DFT results

Within r2SCAN+rVV10, BCl3 on Ge(100)-(2×1) with each dimer atom capped by a single Cl (adsorbed as the whole molecule, 0.78 per square nanometre) is found to have a shortest nonbonded B···Cl distance between adsorbate B and surface Cl of 3.35 angstrom and a largest change in d(B–Cl) from the free to the adsorbed molecule of 0.004 angstrom.
Within r2SCAN+rVV10, BCl3 adsorbed on Si(100)-(2×1), with one Cl on each dimer atom (coverage 0.85 per nm², intact) is found to have a shortest nonbonded B···Cl distance between adsorbate B and surface Cl of 3.33 angstrom and a largest change in d(B–Cl) from the free to the adsorbed molecule of 0.003 angstrom.